(CH3)3CNH2* dissociation to (CH3)3CNH* + H* on Cl/Mo(110) with 8.0 Cl atoms/nm² (surface cell area 1.12 nm²) was studied in optB88-vdW//rev-vdW-DF2 (remark: the same calculation in rev-vdW-DF2 missed its lab check on clean surfaces' barriers; the layer rearranges into a higher form than its reference, and a lower one may exist), where its activation energy from the adsorbed reactant equals 1.27 eV, its energy of the activated complex relative to the reactant in the gas phase equals 0.79 eV and its transition-state destabilisation relative to the clean surface, both energies referenced to the gas (positive = less stable) equals 1.44 eV.

Within r²SCAN, a Ga atom (bonded to 5 O; 3.31 Å from the defect) at interstitial H (charge -1; as a hydroxyl; nearest metals In at 2.6 Å, In at 2.6 Å, In at 2.6 Å, Ga at 2.8 Å and In at 2.9 Å) in amorphous indium gallium oxide with an atomic In:Ga ratio of 2:1 (remark: such values missed their lab check; a learned potential made the glass; it may ionize in a larger cell; metals trap two of the electrons, and in HSE06 such forms are almost never as stable as charge +1; the sign means little, as η is near 1) is found to have a ⁷¹Ga quadrupolar coupling constant C_Q of 8.1 MHz and an asymmetry parameter of the nuclear quadrupole interaction of 0.98.

Within harmonic transition-state theory on rev-vdW-DF2, HI* + F* → HF* + I* on Ir(111) (13.6 F/nm² precoverage) (surface cell area 1.03 nm²) (remark: this method missed its lab check on clean surfaces' barriers; an adsorbed state may be short-lived; the path may rise further; only an estimate, as no saddle converged; may be too fast, as any rise to the separated fragments isn't counted) is found to have a log10 of the forward rate coefficient in s⁻¹ per surface site at 200 °C, for unit coverages of the reactants of 13.0, a log10 of the forward rate coefficient in s⁻¹ per surface site at 300 °C, for unit coverages of the reactants of 13.1 and a log10 of the forward rate coefficient in s⁻¹ per surface site at 400 °C, for unit coverages of the reactants of 13.1.

A sulfur-for-oxygen substitution adjacent to an oxygen monovacancy in zinc monoxide (ZnO) (overall spin moment 0 μB when the defect charge is +2, 1 μB when it is +1, metastable arrangement when it is +1) was studied in DD-r2SCAN (remark: one charge is never the lowest (negative U)), where its E(+2/+1) - E_VBM equals 2.44 eV and its E_CBM - E(+2/+1) equals 0.91 eV.

An aluminum-for-gallium substitution adjacent to a nitrogen monovacancy in gallium mononitride (GaN) (total magnetization (μB): 0 for q = +3, 1 for q = +2) was studied in r2SCAN + one-dimensional multiphonon theory with HSE06 coupling (remark: one charge is never the lowest (negative U); the pair isn't bound at some charges; from an extrapolated curve; other routes probably dominate; such values missed their lab check badly, and real capture can be far faster), where its σ_n(T = 300 K) for direct multiphonon capture of an electron at a defect of charge +3 equals 2.2e-18 cm².

Al on Hf's site in amorphous Hf41Si11N48 (mean over sites) was studied in r²SCAN (remark: not checked against measurements; a learned potential made the glass; some hops differ from the host atom's; only 2 sites gave a value; sites were chosen for an easy hop of the host's atom), where its impurity–vacancy binding energy with a neighboring V_Hf (positive values mean attraction) equals -0.09 eV.

the reaction CH3CH2OH* → CH2CH2OH* + H* on Ru(0001) precovered with 5.9 CH3 per nm² (1.02 nm² cell) was studied in rev-vdW-DF2 (remark: this method missed its lab check on clean surfaces' barriers; it binds differently on the clean surface), where its transition-state destabilisation relative to the clean surface, both energies referenced to the gas (positive = less stable) equals 0.55 eV.

Within PBEsol, the band of the O-H stretch of hydrogen-bonded OH bonded to Si (one mode per cell) at the reacting site after the step O-H* + O-Si(nPr)Cl2* → (O)2Si(nPr)Cl* + HCl (earlier: Si(nPr)Cl3 binds at O-H and loses Cl as HCl) on a-SiO2 surface at a coverage of 4.1 OH/nm² (cell area 1.5 nm²) (remark: not checked against measurements; one small patch, and a learned potential made the glass; the product may have lower forms) is found to have an IR intensity per cell with the field normal to the surface of 8.4 km/mol.

Within HSE06 ΔSCF on r2SCAN geometries, an O atom (neighbours Zn at 1.93 Å (which has 4 O), Zn at 2.00 Å (3 O), In at 2.15 Å (5 O), Zn at 2.45 Å (6 O); 2.92 Å from the defect) at interstitial H (charge -1; as H on metal; nearest metals Zn at 1.6 Å, Zn at 1.8 Å, Zn at 2.5 Å, In at 2.9 Å and Zn at 3.3 Å) in amorphous indium zinc oxide with an atomic In:Zn ratio of 1:2 (remark: not checked against measurements; a learned potential made the glass; usually not the lowest form at this charge; without the cell's charged background, about 0.2 eV higher per unit of positive charge) is found to have an oxygen 1s core-level binding energy minus its mean value in the film without defects of -0.29 eV.

Within r2SCAN with HSE06 band edges, an argon interstitial defect in luzonite Ga0.75Al0.25As (space group P-43m, #215) (chemically ordered alloy) (remark: a lower state may be missing) is found to have an only stable charge state q of 0.00 e.

Within PBEsol, anatase TiO2 with 3 Ta for Ti and 1 Li for Ti in 16 formula units (lowest arrangement found, stress-free, space group Pmm2, the ideal anatase cell's axes a ≤ b, single domain at 0 K and fixed strain) (remark: the same calculation in r2SCAN+rVV10 missed its lab check; the cell is polar, so this may be a frozen ferroelectric's response) is found to have an average static dielectric constant of 69.3, an ε_s along a of 60.2, a total (electronic + ionic) dielectric constant along b of 123 and a static k value in the c direction of 24.4.

Within optB86b-vdW, a bilayer of SnSSe (Se-Sn-S from the bottom) on PtSe2 in AbC CaB stacking (site letters run upward, cations lowercase and anions uppercase, layers constrained to equal in-plane lattice constants) (remark: not checked against measurements; sensitive to the choice of valence shells) is found to have a relative stacking energy (AbC AbC taken as zero) of 101.49 meV per unit cell and an interlayer spacing d (between the facing atomic planes) of 3.700 Å.